First-principles data

Co3Ni (P2/m) (+0.5% uniaxial strain along [001]) was studied in PBEsol, where its magnetization M equals 1.37 μB/atom. cubic Au₃CFe₂ (P4₃32) was studied in PBE, where its magnetization M equals 0.94 μB/atom. tetragonal Fe₂O₆SrZr (P4/mmm) (at 3 GPa) was studied in LDA, where its magnetization M equals 0.31 μB/atom. rhombohedral BiFeO₃ (-1% uniaxial strain along [0001]) was studied in PBE+U, where its magnetization M equals 0.00 μB/atom. Measurements on BiFeO3 (perovskite) find a saturation moment per atom of 0.01 μB (in a saturating field, 5 K, weak ferromagnetism of canted antiferromagnet, epitaxial film, SQUID magnetometry).